H-terminated Ge(100)-(2×1), one H per dimer atom, with 2.3 HCl per nm² adsorbed, 1.28 nm² cell; r²SCAN+rVV10 (remark: a rebuilt layer, which a real surface needn't reach; this method missed its lab check on level shifts); vacuum level shift relative to the unmodified surface, referenced to the electrostatic potential deep in the slab 0.63 eV
restructured low-cristobalite SiO2(101) carrying NH2, after exchanging 2.5 NH2 nm⁻² for F, 1.63 nm² cell; RPBE//r²SCAN+rVV10 (remark: the surface is metastable, as it has a lower form); vacuum level shift relative to the unmodified surface, referenced to the electrostatic potential deep in the slab 1.21 eV
restructured a-Al2O3 with F after substituting 2 F for each of 5.4 O atoms per nm², 1.11 nm² cell; RPBE//r²SCAN+rVV10 (remark: a rebuilt layer, which a real surface needn't reach; one patch of a glass that a learned potential made); vacuum level shift relative to the unmodified surface, referenced to the electrostatic potential deep in the slab -0.59 eV
diamond(111), with one H on each top C atom, after replacing 4.6 H per nm² by Cl, 0.88 nm² cell; HSE06//r²SCAN+rVV10 (remark: r2SCAN+rVV10 missed its lab check on level shifts); vacuum level shift relative to the unmodified surface, referenced to the electrostatic potential deep in the slab 1.58 eV
restructured clean β-Si3N4(0001) after N-to-Br exchange of 4.0 N nm⁻² at 3 Br per N removed, 1.50 nm² cell; RPBE//r²SCAN+rVV10 (remark: a rebuilt layer, which a real surface needn't reach); vacuum level shift relative to the unmodified surface, referenced to the electrostatic potential deep in the slab 0.17 eV
GaN(10-10) with 2.0 × 10¹⁴ HF cm⁻² adsorbed, terminated by one F on each top Ga and one H on each top N, 0.99 nm² cell; HSE06//r²SCAN+rVV10; vacuum level shift relative to the unmodified surface, referenced to the electrostatic potential deep in the slab 0.15 eV
(11-20) face of 4H-SiC, initially bare, after uptake of 14.9 Cl per square nanometre, 1.07 nm² cell; rev-vdW-DF2//r²SCAN+rVV10 (remark: a rebuilt layer, which a real surface needn't reach; r2SCAN+rVV10 missed its lab check on level shifts); vacuum level shift relative to the unmodified surface, referenced to the electrostatic potential deep in the slab 0.69 eV
pristine rutile GeO2(110) after substitution of 2 F for each of 5.6 O/nm², 1.07 nm² cell; r²SCAN+rVV10 (remark: sensitive to the slab's thickness); vacuum level shift relative to the unmodified surface, referenced to the electrostatic potential deep in the slab 1.34 eV